DFT results

r2SCANh run on BiTa7O19 (P-6c2) finished: E_form = -2.96 eV per atom
r²SCAN run on ZnAlP2N5 (Cm) finished: E_form = -0.67 eV per atom
r2SCAN+rVV10 run on SiAs5 (P2/m) finished: E_form = -0.01 eV per atom
rev-vdW-DF2 run on carbon dioxide-III (Cmce) finished: E_form = -1.36 eV per atom
r²SCAN run on LaIrTe (Pnma) finished: E_form = -1.07 eV per atom
r2SCANh run on Li2VO3 (C2/m) finished: E_form = -2.57 eV per atom
r2SCAN+rVV10 run on KTcO3 (Pm-3m) finished: E_form = -1.86 eV per atom
GGA-PBEsol run on Ti3HgCd (I4mm) finished: E_form = -0.10 eV per atom
r²SCAN run on Te7Se2 (P2/c) finished: E_form = 0.03 eV per atom
r²SCAN run on trizirconium tetranitride (Cmmm) finished: E_form = -1.58 eV per atom
r²SCAN run on platinum(IV) oxide (Pnma) finished: E_form = -0.58 eV per atom; vs measured: PtO2 (phase not stated): formation enthalpy = -134 kJ/mol (298 K)
HSE run on Ca2Pt3O8 (R-3m) finished: E_form = -1.41 eV per atom